First-principles data

crystal & case & functional & remark & result \\
\hline
CH2CHCH2(ads) → CH2CHCH(ads) + H(ads) on the Ir(211) surface & - & rev-vdW-DF2 & this method missed its lab check & activation barrier from the adsorbed reactant 0.57 eV \\
CH2C(C)CH2(ads) → CH2C(C)CH(ads) + H(ads) on the Ru(10-11) surface & - & rev-vdW-DF2 & this method missed its lab check & activation barrier from the adsorbed reactant 0.55 eV \\
surface reaction CH2C(N)NH_ads → CH2C(N)N_ads + H_ads on NiSi(111), Ni/Si termination & - & optB88-vdW//rev-vdW-DF2 & the same calculation in rev-vdW-DF2 missed its lab check; the surface itself rearranges & activation barrier from the adsorbed reactant 1.50 eV \\
the reaction BH2* → BH* + H* on Mo(111) & - & rev-vdW-DF2 & this method missed its lab check & activation barrier from the adsorbed reactant 0.47 eV \\
surface reaction CH2NCH2_ads → CH2N_ads + CH2_ads on tetragonal WSi2(112), Si termination & - & RPBE//rev-vdW-DF2 & the surface itself rearranges & activation barrier from the adsorbed reactant 2.04 eV \\
reaction SiN(C(CH3)(NCH3))(CH3)* → Me-amd* + Si* on Si-terminated IrSi(011) (axes b < a < c) & Me-amd: N,N'-dimethylacetamidinate & rev-vdW-DF2 & this method missed its lab check & activation barrier from the adsorbed reactant 0.96 eV \\
CHCHCHCCH* → CHCCH* + C2H2* on Si-terminated TaSi2(10-12) & - & optB88-vdW//rev-vdW-DF2 & the same calculation in rev-vdW-DF2 missed its lab check & activation barrier from the adsorbed reactant 1.02 eV \\
step Cu(P(CH3)3)* → Cu* + P(CH3)3* on the Al-terminated θ-CuAl2(001) surface & - & r2SCAN+rVV10//rev-vdW-DF2 & the same calculation in rev-vdW-DF2 missed its lab check & activation barrier from the adsorbed reactant 0.94 eV \\
surface reaction Rh(C2H5)(CO)2_ads → Rh(C2H4)(CO)2_ads + H_ads on RhAl(110), Al/Rh termination & - & rev-vdW-DF2 & this method missed its lab check; the barrier may be too low, as DFT didn't follow the whole path & activation barrier from the adsorbed reactant 0.38 eV \\
CF3C(O)2CHC(O)O(ads) → CF3C(O)O(ads) + CHC(O)O(ads) on Cu(111) & - & RPBE//rev-vdW-DF2 & - & activation barrier from the adsorbed reactant 0.48 eV \\
the reaction CH2NH2* → CH2NH* + H* on Si-terminated Mo3Si(110) & - & optB88-vdW//rev-vdW-DF2 & the same calculation in rev-vdW-DF2 missed its lab check & activation barrier from the adsorbed reactant 1.34 eV \\
H–N bond scission in NH* to give H* and N* on Si-terminated hexagonal MoSi2(10-11) & - & RPBE//rev-vdW-DF2 & - & activation barrier from the adsorbed reactant 1.41 eV \\
the reaction SiClF3* → SiClF2* + F* on Si-terminated CoSi2(111) & - & optB88-vdW//rev-vdW-DF2 & the same calculation in rev-vdW-DF2 missed its lab check & activation barrier from the adsorbed reactant 1.10 eV; energy of the transition state relative to the gas-phase reactant 0.76 eV \\
the reaction SiH3SiH2* → SiH3* + SiH2* on Ni-terminated δ-Ni2Si(100) (axes b < a < c) & - & r2SCAN+rVV10//rev-vdW-DF2 & the same calculation in rev-vdW-DF2 missed its lab check; a bond is so stretched that an adsorbate may be little more than its pieces; the barrier may be too low, as DFT didn't follow the whole path & activation barrier from the adsorbed reactant 0.41 eV \\
decomposition CH3C(CH)OH* → CH3C(CH)O* + H* over MnP-structured RhSi (011), Si termination, axes b < a < c & - & optB88-vdW//rev-vdW-DF2 & the same calculation in rev-vdW-DF2 missed its lab check & activation barrier from the adsorbed reactant 0.58 eV \\
the reaction CHNH2* → NH2* + CH* on Ru/Si-terminated CsCl-type RuSi(110) & - & r2SCAN+rVV10//rev-vdW-DF2 & the same calculation in rev-vdW-DF2 missed its lab check & activation barrier from the adsorbed reactant 1.40 eV \\
reaction Ir(cyclo[CH2CH2CHCHCH2CHCHCH])(EtCp)* → Ir(EtCp)* + cyclo[CH2CH2CHCHCH2CHCHCH]* on Al/Ir-terminated IrAl(110) & - & optB88-vdW//rev-vdW-DF2 & the same calculation in rev-vdW-DF2 missed its lab check & activation barrier from the adsorbed reactant 0.75 eV \\
surface reaction NiI2_ads → NiI_ads + I_ads on NiAl(110), Al/Ni termination & - & rev-vdW-DF2 & this method missed its lab check & activation barrier from the adsorbed reactant 0.41 eV \\
loss of one H atom from adsorbed C2H4 to the Rh(111) surface, leaving CH2CH* and H*, at a CH3C precoverage of 6.0 per nm² & periodic surface cell of 1.01 square nanometres & RPBE//rev-vdW-DF2 & the reactant is unbound in this method, so this means little & activation barrier from the adsorbed reactant 0.77 eV \\
cleavage of adsorbed CH2N into adsorbed CH2 and one N adatom on the N-terminated (10-11) face of epsilon-TaN & - & r2SCAN+rVV10//rev-vdW-DF2 & the same calculation in rev-vdW-DF2 missed its lab check & activation barrier from the adsorbed reactant 1.69 eV \\
CH3Cl(ads) → CH3(ads) + Cl(ads) on Al-terminated Al3Ta(110) & - & rev-vdW-DF2 & this method missed its lab check & activation barrier from the adsorbed reactant 0.61 eV; energy of the transition state relative to the gas-phase reactant 0.26 eV \\
the reaction cyclo[CH(SiH3)CHCHCHCH]* → (Cp)* + SiH3* on Si-terminated C54-TiSi2(111) & - & RPBE//rev-vdW-DF2 & the reactant is unbound in this method, so this means little & activation barrier from the adsorbed reactant 0.50 eV \\
the reaction SiH2CH3* → SiHCH3* + H* on W(110) & - & optB88-vdW//rev-vdW-DF2 & the same calculation in rev-vdW-DF2 missed its lab check & activation barrier from the adsorbed reactant 0.05 eV \\
CH3NH2(ads) → CH2NH2(ads) + H(ads) on Al-terminated Al3Ti(110) & - & optB88-vdW//rev-vdW-DF2 & the same calculation in rev-vdW-DF2 missed its lab check & activation barrier from the adsorbed reactant 1.73 eV; energy of the transition state relative to the gas-phase reactant 0.66 eV \\
the reaction Ni(iPr-dad)* → Ni(CH3CH(CH3)NCHCHNC(CH3)CH3)* + H* on Ni(111) & iPr-dad: 1,4-diisopropyl-1,4-diazabutadiene & optB88-vdW//rev-vdW-DF2 & the same calculation in rev-vdW-DF2 missed its lab check & activation barrier from the adsorbed reactant 0.64 eV \\
reaction Ti(CH3CH(CH3)O)3(NH3)* → Ti(CH3CH(CH3)OH)(CH3CH(CH3)O)2(NH2)* on N/Ti-terminated TiN(100) & - & optB88-vdW//rev-vdW-DF2 & the same calculation in rev-vdW-DF2 missed its lab check & activation barrier from the adsorbed reactant 0.93 eV \\
the reaction C2H6* → C2H5* + H* on Co/Si-terminated CoSi(100) & - & RPBE//rev-vdW-DF2 & the reactant is unbound in this method, so this means little & activation barrier from the adsorbed reactant 0.85 eV \\